Computed values

monoclinic ordered Ba₀.₅Ca₀.₅AuP [C2/m] was studied in PET-OMAD-S (machine-learned potential), where its highest Γ-point phonon frequency of the simulation cell equals 302.8 cm-1. tetragonal ordered In₂SnSe₀.₅S₀.₅ [I4̄] was studied in DFT (LDA), where its highest Γ-point phonon frequency of the simulation cell equals 231.1 cm-1 and its ΔE_mix vs. I4̄2d In₂SnSe and I4̄2d In₂SnS equals 1.191 meV per atom. tetragonal Ga₂BiSb [P4̄m2] was studied in hybrid DFT (HSE06), where its highest Γ-point phonon frequency of the simulation cell equals 210.6 cm-1 and its ΔE_mix vs. F4̄3m GaSb and F4̄3m GaBi equals 7.116 meV per atom. Within PET-OMat-S (machine-learned potential), monoclinic ordered InAs₀.₅P₀.₅ [Cm] is found to have a highest Γ-point phonon frequency of the simulation cell of 292.4 cm-1 and a ΔE_mix vs. P63mc InP and P63mc InAs of 7.116 meV per atom. Within DFT (r2SCAN), MgHg5S5Se [Cm] is found to have a highest Γ-point phonon frequency of the simulation cell of 332.2 cm-1. perovskite lanthanum scandate was studied in hybrid DFT (HSE06), where its highest Γ-point phonon frequency of the simulation cell equals 673.3 cm-1. monoclinic ordered Zn₀.₅Cd₀.₅AlGaO₄ [C2/m] was studied in DFT (r2SCAN), where its highest Γ-point phonon frequency of the simulation cell equals 726.4 cm-1 and its ΔE_mix vs. C2/m ZnCdGa₄O₈ and C2/m ZnCdAl₄O₈ equals 14.13 meV per atom. triclinic POF [P1] was studied in rVV10, where its highest Γ-point phonon frequency of the simulation cell equals 871.6 cm-1. rhombohedral BaBiAsB₂O₇ [R3] was studied in MACE-MPA-0+D3(BJ) (machine-learned potential), where its highest Γ-point phonon frequency of the simulation cell equals 1053 cm-1. trigonal TiNb₅C₃ [P31m] was studied in SevenNet-0 (machine-learned potential), where its highest Γ-point phonon frequency of the simulation cell equals 594.2 cm-1. Within DFT (r2SCAN), tetragonal Ba₂SrSiO₅ [I4/mcm] is found to have a highest Γ-point phonon frequency of the simulation cell of 904.7 cm-1. rhombohedral IrRh₃P₄S₄ [R3] was studied in hybrid DFT (HSE06), where its highest Γ-point phonon frequency of the simulation cell equals 492.0 cm-1 and its ΔE_mix vs. P213 IrPS and P213 RhPS equals -0.507 meV per atom. Within DFT (r2SCAN), orthorhombic ordered Cs₀.₅Rb₀.₅Sr₀.₅Ca₀.₅As [Pmm2] is found to have a highest Γ-point phonon frequency of the simulation cell of 204.8 cm-1 and a ΔE_mix vs. P4̄m2 Rb₂SrCaAs₂ and P4̄m2 Cs₂SrCaAs₂ of 3.393 meV per atom. rhombohedral ZnS (zinc sulfide) [R3̄m] was studied in HSE06+D3(BJ), where its highest Γ-point phonon frequency of the simulation cell equals 374.9 cm-1. triclinic TiSnTeSSe₂ [P1] was studied in DFT (LDA), where its highest Γ-point phonon frequency of the simulation cell equals 427.6 cm-1 and its ΔE_mix vs. C2 TiSnS₂Se₂ and C2 TiSnTe₂Se₂ equals -1.161 meV per atom. pyrite-type TiO2 [Pa-3] was studied in r²SCAN+D3(BJ)-ATM, where its highest Γ-point phonon frequency of the simulation cell equals 691.3 cm-1. Within BEEF-vdW, orthorhombic Rb₂P₃N₃ [Fmmm] is found to have a highest Γ-point phonon frequency of the simulation cell of 1338 cm-1. Within DFT-PBEsol, tetragonal Au₂Pb₂BiSb [P4̄m2] is found to have a highest Γ-point phonon frequency of the simulation cell of 116.5 cm-1 and a ΔE_mix vs. F4̄3m AuPbSb and F4̄3m AuPbBi of 0.571 meV per atom. monoclinic Al₂Te₃Se₂ [Cm] was studied in DFT-PBEsol, where its highest Γ-point phonon frequency of the simulation cell equals 358.1 cm-1 and its ΔE_mix vs. I4/m Al₂Se₅ and I4/m Al₂Te₅ equals 60.67 meV per atom. Within DFT-PBEsol, LaAgO3 [Ama2] is found to have a highest Γ-point phonon frequency of the simulation cell of 613.9 cm-1. Within PET-OMat-S (machine-learned potential), L10 MnPd (biaxial ε∥ = +1%, (001) plane) (remark: doubtful: it relaxed to a cell whose proportions differ from the given one's by over 8%) is found to have a highest Γ-point phonon frequency of the simulation cell of 205.4 cm-1, an elastic strain energy of 0.199 meV per atom and a direction-averaged in-plane stress σip (positive for tension) of 0.216 GPa. wurtzite AlP [P63mc] was studied in DFT-PBEsol, where its highest Γ-point phonon frequency of the simulation cell equals 432.9 cm-1. monoclinic Sn₃Ge₃S₂Te₄ [Cm] was studied in PET-OMat-S (machine-learned potential) (remark: doubtful: the cells may differ in a second way, such as a distortion that only some of them made, so their differences needn't come from the stated change), where its highest Γ-point phonon frequency of the simulation cell equals 204.9 cm-1. trigonal ordered GeTe₀.₂₅Se₁.₇₅ [P3m1] was studied in DFT (LDA), where its highest Γ-point phonon frequency of the simulation cell equals 257.2 cm-1. monoclinic Y₃BiS₄Se₂ [Pm] was studied in r²SCAN+D3(BJ), where its highest Γ-point phonon frequency of the simulation cell equals 296.6 cm-1 and its ΔE_mix vs. R3̄m Bi₂S₂Se and R3̄m Y₂S₂Se equals 2.354 meV per atom. orthorhombic Ca₃MgC₈ [Immm] was studied in DFT (r2SCAN), where its highest Γ-point phonon frequency of the simulation cell equals 2026 cm-1. Within DFT (r2SCAN), orthorhombic LiSi₂P₃ [Imm2] is found to have a highest Γ-point phonon frequency of the simulation cell of 526.3 cm-1. orthorhombic TlInZnSiTe₄ [I222] was studied in SevenNet-0 (machine-learned potential), where its highest Γ-point phonon frequency of the simulation cell equals 306.1 cm-1. orthorhombic Ba₂PdO₃ [Immm] was studied in DFT (r2SCAN), where its highest Γ-point phonon frequency of the simulation cell equals 635.1 cm-1. Within PET-OMat-S (machine-learned potential), orthorhombic MoAl₃ [Fmmm] is found to have a highest Γ-point phonon frequency of the simulation cell of 397.5 cm-1. Within hybrid DFT (HSE06), orthorhombic CdTi₂O₅ [Cmcm] is found to have a highest Γ-point phonon frequency of the simulation cell of 1002 cm-1. TiSn3O8 [Immm] was studied in MACE-MPA-0+D3(BJ) (machine-learned potential), where its highest Γ-point phonon frequency of the simulation cell equals 742.1 cm-1 and its ΔE_mix vs. P42/mnm SnO₂ and P42/mnm TiO₂ equals 26.14 meV per atom.